Simulation summary

hybrid DFT (HSE06) run on silver zinc gallium telluride AgZnGaTe3 in C2221 finished: total magnetic moment per atom = 0.00 μ_B/atom
HSEsol run on magnesium mercury selenide MgHgSe2 in Pmn21 finished: total magnetic moment per atom = 0.00 μ_B/atom
DFT (r2SCAN) run on calcium palladium platinum phosphide Ca4Pd5PtP6 in Immm finished: total magnetic moment per atom = 0.00 μ_B/atom
r2SCAN+rVV10 run on KGaPH in P3m1 finished: total magnetic moment per atom = 0.00 μ_B/atom
DFT (r2SCAN) run on beta-tin in I41/amd finished: total magnetic moment per atom = 0.00 μ_B/atom
DFT (r2SCAN) run on neodymium neptunium oxide Nd6NpO12 in R-3 (remark: 4f moments left out; the magnetic order is undecided) finished: total magnetic moment per atom = 0.05 μ_B/atom
r2SCAN+rVV10 run on lanthanum thorium antimonide La5Th3Sb8 in R-3m finished: total magnetic moment per atom = 0.00 μ_B/atom
DFT (r2SCAN) run on intermetallic CaGaSn in P63/mmc finished: total magnetic moment per atom = 0.00 μ_B/atom
DFT (r2SCAN) run on hcp Zn in P63/mmc finished: total magnetic moment per atom = 0.00 μ_B/atom
DFT (PBEsol) run on titanium niobium indium carbide Ti3NbIn2C2 in P3m1 finished: total magnetic moment per atom = 0.00 μ_B/atom
r2SCAN+rVV10 run on cesium yttrium cadmium selenide CsYCdSe3 in Cmcm finished: total magnetic moment per atom = 0.00 μ_B/atom
hybrid DFT (HSE06) run on calcium zinc oxide Ca3ZnO4 in Cm finished: total magnetic moment per atom = 0.00 μ_B/atom
DFT (r2SCAN) run on TiP-type HfAs in P63/mmc finished: total magnetic moment per atom = 0.00 μ_B/atom
r2SCAN+rVV10 run on cesium erbium oxide Cs3ErO3 in C2/m (remark: 4f moments left out) finished: total magnetic moment per atom = 0.00 μ_B/atom
DFT (r2SCAN) run on TiW2 in Fmmm (remark: the magnetic order is undecided) finished: total magnetic moment per atom = 0.00 μ_B/atom
DFT (r2SCAN) run on Y3Se3S in I4132 finished: total magnetic moment per atom = 0.00 μ_B/atom
DFT (r2SCAN) run on tantalum niobium carbide Ta4NbC4 in I4/m finished: total magnetic moment per atom = 0.00 μ_B/atom
DFT (r2SCAN) run on TbFeAl in Amm2 (remark: 4f moments left out) finished: total magnetic moment per atom = 0.25 μ_B/atom [measured: TbFeAl (MgZn2 type, P63/mmc): saturation moment per atom 2.15 μB]
DFT (r2SCAN) run on Ba2AgTeO6 in I4/m finished: total magnetic moment per atom = 0.00 μ_B/atom
DFT (r2SCAN) run on ZrIrBi in F-43m finished: total magnetic moment per atom = 0.00 μ_B/atom
r2SCAN+U run on nickel platinum oxide NiPt3O6 in Cmmm finished: total magnetic moment per atom = 0.00 μ_B/atom
DFT (r2SCAN) run on Ru2GeP in P21/m finished: total magnetic moment per atom = 0.00 μ_B/atom
r2SCAN+U run on palladium niobium oxide PdNb2O6 in C2/c finished: total magnetic moment per atom = 0.00 μ_B/atom
r2SCAN+rVV10 run on In5As3S3 in Cm finished: total magnetic moment per atom = 0.00 μ_B/atom